Simulation summary

TaNbRu4Co2 (Pmm2, No. 25) / TM / computed band gap Eg: 0.00 eV
Al5As4P (I-4) / QSGW / computed band gap Eg: 2.36 eV
RuCo6Ni (P4/mmm, No. 123) / r2SCAN / incompressibility: 209 GPa
In3Al3P2As4 (P3m1, No. 156) / rSCAN (remark: doubtful: it includes the strain energy of another functional's geometry) / formation energy per atom: -0.50 eV/atom
In2Sb4O8BrCl (I4/mmm, No. 139) / evGW@r2SCAN / computed smallest direct gap: 2.834 eV
NbTeSe (P-3m1, No. 164) / rMS-RPBEl (remark: doubtful: it includes the strain energy of another functional's geometry) / formation energy per atom: -0.57 eV/atom
Sr2ZnPBi (P21/m, No. 11) / r2SCAN / cell parameter a: 7.649 Å / b lattice parameter: 4.499 Å / unit-cell edge length c: 9.458 Å / mass density: 5.128 g cm⁻³ / average nearest-neighbor distance ⟨dNN⟩: 2.641 Å / β (conventional cell): 107.0 deg
Mn2CoMg (F-43m, No. 216) / HSE06 (remark: doubtful) / DOS within ~0.2 eV of EF: 0.302 states/eV per atom / spin polarization P close to the Fermi level: 83.27 % / highest spin moment of any atom: 4.095 Bohr magnetons
Al4Ni3Ag (P-4m2, No. 115), [001] axis strained uniaxially by +1.6% / optB88-vdW / DOS within ~0.2 eV of EF: 0.330 states/eV per atom
BaGa2B2O7 (R32, No. 155) / HSE06 / formation energy per atom: -2.47 eV/atom
Au6InO8 (Fm-3m, No. 225) / LDA / computed band gap Eg: 0.00 eV
Co3Cu5 (Pmm2, No. 25) / EAM (force field) / atomic volume: 11.7 Å³ per atom
KRhSe2 (R-3m, No. 166), [0001] axis strained uniaxially by +1% / PET-OMAD-S (machine-learned potential) / atomic volume: 22.2 Å³ per atom
TaNb6Co6 (R-3m), +0.75% biaxial strain in the (10-10) plane / SevenNet-l3i5 (machine-learned potential) / strain energy: 1.282 meV/atom / ⟨σ∥⟩ (tension positive): 1.881 GPa
stannite-type Cu2HgSnSe4, -1.2% biaxial strain parallel to (001) / r2SCAN / cell parameter a: 5.798 Å / unit-cell edge length c: 11.67 Å / mass density: 6.454 g cm⁻³ / average nearest-neighbor distance ⟨dNN⟩: 2.466 Å / shortest Hg–X distance (X in the first shell): 2.679 Å / maximum distance from Hg to its first-shell neighbors: 2.679 Å [measured: unstrained Cu2HgSnSe4 (stannite, I-42m): a = 5.818, c = 11.48 Å (300 K); unstrained Cu2HgSnSe4 (tetragonal, I-42m): density = 6.514 g/cm³ (calculated from X-ray lattice parameters)]
PdAgZnAl (F-43m, No. 216) / optB88-vdW / computed band gap Eg: 0.00 eV
Hf4Ta4TeSe3 (I4mm) / LDA / computed band gap Eg: 0.00 eV
MgPt4PdSb (P4/mmm, No. 123) / rev-vdW-DF2 / DOS within ~0.2 eV of EF: 0.376 states/eV per atom
NbMoPt6 (P4/mmm, No. 123), -1.5% biaxial strain parallel to (001) / PET-OMat-S (machine-learned potential) / atomic volume: 15.6 Å³ per atom
RbAgC2 (P4/mmm, No. 123) / r2SCAN / incompressibility: 29 GPa
In3B3N4P2 (Amm2, No. 38), 5 GPa / r2SCAN+D3(BJ) (remark: doubtful) / DOS within ~0.4 eV of EF: 0.183 states/eV per atom
ordered PbSe0.75Te0.25, freestanding sheet / GW (G₀W₀@r2SCAN) / computed band gap Eg: 1.98 eV
TiMo3Se5Te3 (Cm, No. 8), +2.25% biaxial strain parallel to (100) / r2SCAN+D3(BJ) / DOS within ~0.4 eV of EF: 0.386 states/eV per atom / strain energy: 9.788 meV/atom / ⟨σ∥⟩ (tension positive): 2.864 GPa
Li2Ta2SeO3 (P3m1) / PBEsol / formation energy per atom: -1.92 eV/atom